DFT-r2SCAN run on YCu2 [Imma] finished: spin polarisation of the current, negative for the minority spin = 0.00 %, lowest plasma frequency of any direction = 3.51 eV, highest plasma frequency of any direction = 5.19 eV, resistivity times mean free path = 14.1 10⁻¹⁶ Ω m², resistivity times mean free path, along the best axis = 10.4 10⁻¹⁶ Ω m², resistivity times mean free path, along the worst axis = 19.1 10⁻¹⁶ Ω m²
DFT-r2SCAN run on L21 Co2MnGa finished: spin polarisation of the current, negative for the minority spin = 37 %, lowest plasma frequency of any direction = 3.18 eV, highest plasma frequency of any direction = 3.18 eV, resistivity times mean free path = 15.5 10⁻¹⁶ Ω m², resistivity times mean free path, along the best axis = 15.5 10⁻¹⁶ Ω m², resistivity times mean free path, along the worst axis = 15.5 10⁻¹⁶ Ω m²
DFT-r2SCAN run on KCu3Sb2 [C2/m] finished: spin polarisation of the current, negative for the minority spin = 0.00 %, lowest plasma frequency of any direction = 1.82 eV, highest plasma frequency of any direction = 5.28 eV, resistivity times mean free path = 22.4 10⁻¹⁶ Ω m², resistivity times mean free path, along the best axis = 11.4 10⁻¹⁶ Ω m², resistivity times mean free path, along the worst axis = 80.5 10⁻¹⁶ Ω m²
DFT-r2SCAN run on CaLu2Co9 [R-3m] finished: spin polarisation of the current, negative for the minority spin = 60 %, lowest plasma frequency of any direction = 3.13 eV, highest plasma frequency of any direction = 3.26 eV, resistivity times mean free path = 16.7 10⁻¹⁶ Ω m², resistivity times mean free path, along the best axis = 15.4 10⁻¹⁶ Ω m², resistivity times mean free path, along the worst axis = 17.4 10⁻¹⁶ Ω m²
DFT-r2SCAN run on BaIr2 [P6/mmm] finished: spin polarisation of the current, negative for the minority spin = 0.00 %
DFT-r2SCAN run on Hf2MnAl3 [R-3m] finished: spin polarisation of the current, negative for the minority spin = 0.00 %, lowest plasma frequency of any direction = 1.89 eV, highest plasma frequency of any direction = 2.80 eV, resistivity times mean free path = 23.6 10⁻¹⁶ Ω m², resistivity times mean free path, along the best axis = 16.2 10⁻¹⁶ Ω m², resistivity times mean free path, along the worst axis = 30.6 10⁻¹⁶ Ω m²
DFT-r2SCAN run on DyCuPb [P63mc] finished: spin polarisation of the current, negative for the minority spin = 0.00 %, lowest plasma frequency of any direction = 1.36 eV, highest plasma frequency of any direction = 2.29 eV, resistivity times mean free path = 72.8 10⁻¹⁶ Ω m², resistivity times mean free path, along the best axis = 59.5 10⁻¹⁶ Ω m², resistivity times mean free path, along the worst axis = 130.8 10⁻¹⁶ Ω m²
DFT-r2SCAN run on MnCo8 [I4/mmm] finished: spin polarisation of the current, negative for the minority spin = 71 %, lowest plasma frequency of any direction = 6.14 eV, highest plasma frequency of any direction = 6.49 eV, resistivity times mean free path = 9.0 10⁻¹⁶ Ω m², resistivity times mean free path, along the best axis = 6.9 10⁻¹⁶ Ω m², resistivity times mean free path, along the worst axis = 10.7 10⁻¹⁶ Ω m²
DFT-r2SCAN run on ReAl6 [Cmcm] finished: spin polarisation of the current, negative for the minority spin = 0.00 %, lowest plasma frequency of any direction = 2.44 eV, highest plasma frequency of any direction = 3.58 eV, resistivity times mean free path = 28.9 10⁻¹⁶ Ω m², resistivity times mean free path, along the best axis = 22.0 10⁻¹⁶ Ω m², resistivity times mean free path, along the worst axis = 49.0 10⁻¹⁶ Ω m²
DFT-r2SCAN run on Ir3Al4 [R-3m] finished: spin polarisation of the current, negative for the minority spin = 0.00 %, lowest plasma frequency of any direction = 3.51 eV, highest plasma frequency of any direction = 5.87 eV, resistivity times mean free path = 11.8 10⁻¹⁶ Ω m², resistivity times mean free path, along the best axis = 9.5 10⁻¹⁶ Ω m², resistivity times mean free path, along the worst axis = 23.6 10⁻¹⁶ Ω m²
DFT-r2SCAN run on SrIr2Al5 [Immm] finished: spin polarisation of the current, negative for the minority spin = 0.00 %, lowest plasma frequency of any direction = 4.05 eV, highest plasma frequency of any direction = 5.61 eV, resistivity times mean free path = 14.4 10⁻¹⁶ Ω m², resistivity times mean free path, along the best axis = 10.2 10⁻¹⁶ Ω m², resistivity times mean free path, along the worst axis = 18.3 10⁻¹⁶ Ω m²
DFT-r2SCAN run on MnIr2Zn [Fm-3m] finished: spin polarisation of the current, negative for the minority spin = 0.00 %, lowest plasma frequency of any direction = 4.13 eV, highest plasma frequency of any direction = 4.13 eV, resistivity times mean free path = 12.5 10⁻¹⁶ Ω m², resistivity times mean free path, along the best axis = 12.5 10⁻¹⁶ Ω m², resistivity times mean free path, along the worst axis = 12.5 10⁻¹⁶ Ω m²